Simulation summary

At the r²SCAN level, La2YCuO5 (P21/m) shows a formation energy per atom of -3.16 eV per atom.
According to r²SCAN, Ca2YFe4Cu2Ge6 (I4/mmm) has a formation energy per atom of -0.38 eV per atom.